Computed values

Compound	Space group	Method	Result
K6RuF12	R-3, rhombohedral	HSE06	calculated E$_{g}$ 0.0 eV
BaAlSi$_{2}$	Pnma, No. 62	r²SCAN	number of 5p electrons per barium atom in filled states 5.9; band center ε_5p − E$_{F}$ of occupied Ba states -13.94 eV; number of 3p electrons per aluminum atom in filled states 2.1; band center ε_3p − E$_{F}$ of occupied Al states -4.83 eV; number of 3p electrons per silicon atom in filled states 3.3; band center ε_3p − E$_{F}$ of occupied Si states -3.20 eV
Cm$_{2}$Tl$_{3}$Pb$_{3}$	Pmmm, No. 47	r²SCAN	cell volume per atom 28 Å^3/atom
Rb$_{3}$Ca$_{2}$PaSe$_{6}$	C2/m, No. 12	r2SCAN+rVV10	energy above the convex hull 0.0 meV atom⁻¹; crystal binding energy relative to isolated atoms 4.36 eV/atom; D$_{calc}$ 4.66 g/cm^3; DFT+SOC formation energy -1.870 eV/atom
Mo$_{2}$Ir$_{2}$PtB$_{5}$	Imm2, No. 44	r²SCAN	average volume of molybdenum atoms by Bader partitioning 11.7 Å³; average volume of iridium atoms by Bader partitioning 16.3 Å³; average volume of platinum atoms by Bader partitioning 17.1 Å³; average volume of boron atoms by Bader partitioning 6.8 Å³
BiMnFeCmO6	P21	r2SCAN+U	cell volume per atom 12 Å^3/atom
La$_{3}$RuIn	P$\bar{1}$, No. 2	r²SCAN	plasma frequency ω$_{p}$ 2.13 eV; Fermi velocity v$_{F}$ (rms) 2.55 ×10⁵ m/s; ρλ 29.8 ×10⁻¹⁶ Ω m²; minimum plasma frequency 1.75 eV; max. plasma freq. 2.39 eV; ρλ product along the best axis 24.9 ×10⁻¹⁶ Ω m²
ScMgAg3	Cmcm	r²SCAN	reflectance (λ = 450 nm) 46 %; reflectance (λ = 550 nm) 53 %; reflectance (λ = 633 nm) 56 %; reflectance (λ = 650 nm) 56 %